Calculated properties

Compound, Functional, Remark, Electron momentum relaxation time [fs], Best-axis electron mobility from a full-matrix-element calculation [cm²/(V s)], "Electron mobility perpendicular to the c axis in a tetragonal, trigonal or hexagonal crystal [cm²/(V s)]", Weighted electron mobility μ(m*_DOS/m_e)^(3/2) [cm²/(V s)], "Electron mobility along the c axis of a tetragonal, trigonal or hexagonal crystal [cm²/(V s)]"
CuPt-ordered GaAs0.5P0.5, "PBEsol, with HSE06's band energies", not converged, 180, 2100, 2100, 130, 1300